DFT results

crystal	symmetry	case	theory	remark	result
Fe2PtPd	P4/mmm	-3% biaxial strain in the (100) plane, other dimensions held	EAM (force field)	-	elastic strain energy 31.55 meV per atom; average in-plane normal stress (+ tensile, − compressive) -13.81 GPa
In3As2Sb	P3m1	[11-20] axis strained uniaxially by -0.75%	DFT (PBEsol)	-	elastic strain energy 0.202 meV per atom; applied uniaxial stress (σ > 0 for tension) -0.381 GPa
B2 PdLi	-	(001) plane strained biaxially by -1%	PET-OMAD-S (machine-learned potential)	-	elastic strain energy 0.719 meV per atom; average in-plane normal stress (+ tensile, − compressive) -0.901 GPa
WSSe	-	nanosheet, uniaxial strain of +3% in the sheet plane, transverse to the shortest primitive vector	revPBE	-	elastic strain energy 9.670 meV per atom; 2D uniaxial stress σ (positive in tension) 3.307 N/m
CsSnCl2Br perovskite	P4/mmm	(001) plane strained biaxially by +2%	DFT (PBEsol)	-	elastic strain energy 5.596 meV per atom; average in-plane normal stress (+ tensile, − compressive) 1.159 GPa
half-Heusler LiZnP	-	[001] axis strained uniaxially by +0.5%	DFT (PBEsol)	-	elastic strain energy 0.040 meV per atom
Mo2S3Se	-	sheet, +0.5% biaxial strain in its plane	GFN1-xTB (tight binding)	-	elastic strain energy 0.517 meV per atom; mean in-plane 2D stress (positive = tensile) 0.516 N/m
Ba2SrTi3O9	Cmmm	uniaxial [100] strain of +2.4%, laterally clamped	r2SCAN meta-GGA	-	elastic strain energy 6.982 meV per atom; applied uniaxial stress (σ > 0 for tension) 7.735 GPa
Rb2GeS3	C2/m	(001) plane strained biaxially by +4.5%	PET-OMat-S (machine-learned potential)	-	elastic strain energy 9.633 meV per atom; average in-plane normal stress (+ tensile, − compressive) 0.940 GPa
CoNi2Si6	I4/mmm	+4.5% shear deformation between [001] and [100]	PET-OMAD-S (machine-learned potential)	-	elastic strain energy 6.964 meV per atom; tangential stress 3.868 GPa
HfZr5Au2Ag	Fmm2	(001) plane strained biaxially by +4.5%	MACE-MPA-0 (machine-learned potential)	-	elastic strain energy 13.78 meV per atom; average in-plane normal stress (+ tensile, − compressive) 2.090 GPa
BaSrZr2O6	Amm2	+1.6% biaxial strain in the (100) plane	rigid-ion Morse (force field)	doubtful	elastic strain energy 9.521 meV per atom; average in-plane normal stress (+ tensile, − compressive) 6.244 GPa